Calculated properties

Crystal	Symmetry	Case	Theory	Remark	Result
amorphous 2:1:3 indium-gallium-zinc oxide	-	Ga atom (neighbours O at 1.80, 1.87 and 1.88 Å; H at 1.61 Å; nearest metal Zn at 2.88 Å; 1.61 Å from the defect) at interstitial H (charge -1; as H on metal; nearest metals Ga at 1.6 Å, In at 2.1 Å, In at 2.9 Å, Zn at 3.4 Å and Ga at 3.7 Å)	LAK ΔSCF on r2SCAN geometries	not checked against measurements; a learned potential made the glass; usually not the lowest form at this charge; includes a lasting rearrangement of the glass; without the cell's charged background, about 0.2 eV higher per unit of positive charge	Ga 2p chemical shift in binding energy, referenced to the average of all Ga sites in the defect-free film 0.25 eV
adsorbate-free Ru (0001) facet	-	C atom (bonded to H, 2 C and Pt) of intact adsorbed Pt(MeCp)Me3, coverage 0.99 per nm²	RPBE ΔSCF on r2SCAN+rVV10 geometries	not checked against measurements; partly dissociated, with a bond stretched by over 18%; at best metastable, as a reacted form is lower	core-level C 1s binding-energy shift (relative to C bonded to H, 2 C and Pt in gaseous Pt(MeCp)Me3, 1.41, 1.43 and 2.33 Å from its heavy neighbours, after adding the adsorbate-free surface's work function) -1.45 eV
amorphous In-Zn oxide (In:Zn = 1:1)	-	O atom (neighbours Zn at 1.98 Å (which has 5 O), In at 2.07 Å (5 O), In at 2.20 Å (6 O); 2.72 Å from the defect) at interstitial H (charge -1; as H on metal; nearest metals Zn at 1.7 Å, Zn at 1.7 Å, Zn at 2.1 Å, In at 3.4 Å and Zn at 3.5 Å)	HSE06 ΔSCF on r2SCAN geometries	not checked against measurements; a learned potential made the glass; usually not the lowest form at this charge; includes a lasting rearrangement of the glass; without the cell's charged background, about 0.2 eV higher per unit of positive charge	O 1s chemical shift in binding energy, referenced to the average of all O sites in the defect-free film -1.03 eV
orthorhombic dinickel silicide	Pnma	Zn diffusing by the vacancy mechanism, on Ni's site, paired with a vacancy of Ni, axes b < a < c, rich limits set by the pure elements or spontaneous vacancies, ignoring other compounds	RPBE on r2SCAN geometries	the same calculation in r2SCAN missed its lab check; diffusion in real samples may be far faster	Q with thermal equilibrium vacancies (Ni-rich limit) 1.99 eV; Q with thermal equilibrium vacancies (Si-rich limit) 1.22 eV
one Fe adatom at the A step of Hf(0001), the step with a square microfacet	-	-	DFT (PBEsol)	the same calculation in r2SCAN+rVV10 missed its lab check on barriers; a lower route may have been missed; functionals disagree on its spin	activation energy for adatom hopping on the upper terrace 0.366 eV; hop barrier for an adatom attached at the step's foot, moving along the step 0.935 eV
SiO2(101) (α-cristobalite, 4.9 single silanols/nm²)	-	band of the Si-O stretch of OH bonded to Hf and Si (mixed with the torsion of OH bonded to Si; 2 modes per cell) at the reacting site before the step Hf-O-H* + GaMe3 → Hf-O-GaMe2* + CH4 (earlier: HfCl4 binds at O-H and loses Cl as HCl, then H2O replaces the grafted group's Cl with OH, releasing HCl (three times)), 1.6 nm² cell	r2SCAN+rVV10	-	average bond length for the stretching mode 1.668 Å; bond-projected interatomic force constant in Cartesian coordinates 19.9 eV/Å²; portion of the band attributable to the stated motion 47 %
Ge(100)-(2×1) whose dimer atoms each bear one Cl, after 18.8 O per nm² have adsorbed	-	reaction 1/2 O2(g) → O(surface), 1.28 nm² cell	rev-vdW-DF2//r2SCAN+rVV10	r2SCAN+rVV10 missed its lab check on metals; a rebuilt layer, which a real surface needn't reach	average reaction energy from zero to this coverage -2.39 eV; ΔEr averaged over the coverage interval starting at 12.5 nm⁻² and ending at this coverage -2.41 eV
amorphous oxide of In and Ga in the atomic ratio 2:1	-	O atom (bonded to 1 In and 2 Ga; 3.32 Å from the defect) at interstitial H (charge -1; as a hydroxyl; nearest metals Ga at 2.6 Å, In at 2.7 Å, In at 2.7 Å, In at 2.8 Å and Ga at 3.0 Å)	HSE06 on r2SCAN geometries	such values missed their lab check; a learned potential made the glass; it may ionize in a larger cell; metals trap two of the electrons, and in HSE06 such forms are almost never as stable as charge +1	C_Q(¹⁷O) 6.17 MHz
bare AlN(10-10)	-	ordered monolayer of C6H6O (R-OH → RO* + H*, R = phenyl, H* on a surface anion), 2.59 molecules per nm², 2 per cell	r2SCAN+rVV10 on rev-vdW-DF2 geometries	this kind of calculation missed its lab check; such changes were mostly too negative	WF shift vs. uncoated substrate (flat-band vacuum-level step) -0.81 eV
clean (10-10)-oriented GaN surface	-	surface Ga atom (bonded to 3 N, and to Cl of the adsorbate; 0.2 Å below the adsorbate-free surface's top heavy atom; one of 2 alike) beside reacted SiCl4 (split into Cl3Si (on Ga and N) and Cl (on Ga)), coverage 1.01 per nm²	PBEsol ΔSCF on r2SCAN+rVV10 geometries	its lab check passed, but had no case like this; its calibration, in a metal, may not carry over; other products may be lower	Ga 2p3/2 binding energy (referenced to the vacuum level of the adsorbate-free surface, calibrated to one measured line) 1121.89 eV
amorphous Ga-Zn oxide (Ga:Zn = 5:1)	-	Ga atom (bonded to 4 O; 2.73 Å from the defect) at interstitial H (charge +1; as a hydroxyl; nearest metals Ga at 2.3 Å, Zn at 2.3 Å, Ga at 2.7 Å, Ga at 3.0 Å and Ga at 3.6 Å)	LAK on r2SCAN geometries	such values missed their lab check; a learned potential made the glass	⁷¹Ga quadrupolar coupling constant C_Q 10.6 MHz
unsupported 6-cation-layer (011) slab cleaved from ferroelectric o-ZrO2 (Pca21)	-	polar axis c, bare	HSE06 on r2SCAN+rVV10 geometries	not checked against measurements; it may have no barrier to the lower form; only metastable; the k-mesh can miss a band edge	ionisation energy EI on the P+ side 5.80 eV; IE of the P⁻ face 6.97 eV; P+ surface electron affinity 1.40 eV; EA (negative polar face) 2.57 eV; computed band gap (counting any surface states) 4.40 eV